Q: What does r2SCAN give for the (110) surface of Tb₄PtGa₁₂ [Im3̄m] (terminated by 2 Ga, with Tb₂PtGa₂ beneath)?
A: The electron work function is 4.33 eV.